When O-site H in alpha-alumina (direction-averaged, q = +1, n_def = 1e20 cm⁻³, carrier-phonon scattering not included) is calculated with PBEsol (partly with r2SCAN force constants) + T-matrix and Boltzmann transport (remark: the same calculation in r2SCAN missed its lab check on dopants that give free carriers; the defect's scattering is probably a little low), the lattice thermal conductivity κ_L at 300 K for a boundary mean free path of 20 nm is 11.7 W m-1 K-1, the lattice thermal conductivity κ_L at 300 K for a boundary mean free path of 100 nm is 19.3 W m-1 K-1 and the lattice thermal conductivity κ_L at 300 K for a boundary mean free path of 1000 nm is 28.3 W m-1 K-1.
We ran r2SCAN + T-matrix and Boltzmann transport on In-site Al in cubic indium oxide (In site with S6 symmetry, charge state +2, free-carrier scattering neglected, defect concentration 1 × 10²⁰ cm⁻³) (remark: this method missed its lab check on dopants that give free carriers; the defect's scattering is probably a little low) and found that its lattice thermal conductivity at 300 K with defect scattering from force-constant changes only is 9.81 W m-1 K-1.
When interstitial P in zinc blende GeSi (modeled as ordered, q = +1 defects at 1E20/cm³, no phonon scattering by electrons or holes) is calculated with PBEsol (partly with r2SCAN force constants) + T-matrix and Boltzmann transport (remark: the same calculation in r2SCAN missed its lab check on dopants that give free carriers; from a small supercell, whose images affect the defect strongly; the real, disordered material conducts heat much less well; the force constants are rough), the lattice thermal conductivity κ_L at 300 K for a boundary mean free path of 20 nm is 6.56 W m-1 K-1, the lattice thermal conductivity κ_L at 300 K for a boundary mean free path of 100 nm is 12.2 W m-1 K-1 and the lattice thermal conductivity κ_L at 300 K for a boundary mean free path of 1000 nm is 22.9 W m-1 K-1.
When C-site Ta in beta-silicon carbide (q = +1, Ta relaxed off-site, no electron–phonon scattering, defect density 1e20 cm⁻³) is calculated with r2SCAN + T-matrix and Boltzmann transport (remark: this method missed its lab check on dopants that give free carriers; the defect's scattering is probably a little low; may not be converged in the phonon mesh), the lattice thermal conductivity at 300 K with defect scattering from force-constant changes only is 236 W m-1 K-1.